First-principles data

A recoiling As atom in InGaAs2 (CuAu-ordered zinc blende, struck atom bonded to 2 Ga and 2 In, 144-atom supercell at 0 K, kick about 3° off [111] and 70° off the nearest bond, aimed 2.2 Å wide of the As atom 3.3 Å ahead, single trajectory following a 9.95 eV recoil) was studied in r2SCAN molecular dynamics, where its Ga–In distance of closest approach in the simulation cell equals 2.80 Å and its In–In distance of closest approach in the simulation cell equals 2.74 Å.